DFT results

amorphous In-Ga-Zn oxide (In:Ga:Zn = 1:3:6), Zn atom (neighbours O at 1.90, 1.97 and 1.98 Å; nearest metal Ga at 2.79 Å; 1.99 Å from the defect) at an O vacancy (charge +1; the missing O was bonded to 1 Ga and 3 Zn; nearest metals Ga at 1.6 Å, Zn at 2.0 Å, Zn at 2.0 Å, Zn at 2.6 Å and Zn at 3.5 Å) | r2SCAN (remark: a learned potential made the glass; this form is never the stable one in HSE06) | local s spin magnetization inside the PAW sphere 0.018 electrons | np↑ − np↓ within the atomic PAW sphere 0.031 electrons | spin-up minus spin-down d occupation in the atom's PAW sphere 0.025 electrons
isolated neutral Zr–Ru atom pair, lowest-lying state found, measured from the free-atom dissociation limit | scalar-relativistic ωB97M-V (remark: not checked against measurements) | interaction energy ΔE_int at 0.7 Å 858.8 eV | interaction energy ΔE_int at 0.8 Å 514.5 eV | interaction energy ΔE_int at 0.9 Å 302.8 eV | interaction energy ΔE_int at 1 Å 177.8 eV | interaction energy ΔE_int at 1.1 Å 104.4 eV | interaction energy ΔE_int at 1.2 Å 60.34 eV
alpha-quartz SiO2, point defect Ge_Si, charge -1, spin 1/2, about C1 symmetry, nucleus: Si with 4 O at 1.58 to 1.63 Å, 3.22 Å from the atom with the most spin | PBEsol on HSE06 geometries (remark: a lower, rearranged state exists) | Voronoi spin population of the atom 0.006 electrons
isolated neutral Na–Bi atom pair, CM-frame energies, classical scattering off the repulsive wall of the lowest electronic state found | scalar-relativistic MP2 (remark: not checked against measurements; less sure, as one determinant describes the pair poorly) | σm at 300 eV 2.43 Å² | σm at 1000 eV 1.24 Å² | σm at 3000 eV 0.612 Å²